Calculated properties

1. NbW$_{3}$Mo$_{8}$ (Cmmm, No. 65): MACE-MPA-0 (machine-learned potential) ΔH$_{f}$ -0.03 eV atom⁻¹
2. Cd$_{3}$Zn$_{3}$S$_{2}$Te$_{2}$Se$_{2}$ (Pm, No. 6): r²SCAN ρ 5.294 g/cm3, nearest-neighbor distance averaged over all atoms 2.488 Å, a-axis lattice constant 7.265 Å, cell parameter along the b axis 4.201 Å, lattice parameter c 10.39 Å, cell angle beta (conventional cell) 90.03 °